Simulation summary

InGaZnO$_{4}$ (amorphous, low density, 5.24 g/cm³), O atom (neighbours Zn at 1.94 Å (which has 4 O), Zn at 1.96 Å (4 O), In at 2.00 Å (4 O); 3.72 Å from the defect) at an O vacancy (charge 0; the missing O was bonded to 1 In, 1 Ga and 1 Zn; nearest metals Zn at 1.7 Å, In at 1.7 Å, Ga at 2.8 Å, In at 3.1 Å and Ga at 3.3 Å) | LAK on r2SCAN geometries (remark: such values missed their lab check; a learned potential made the glass) | quadrupole coupling C_Q of ¹⁷O: -4.07 MHz | field-gradient asymmetry η: 0.77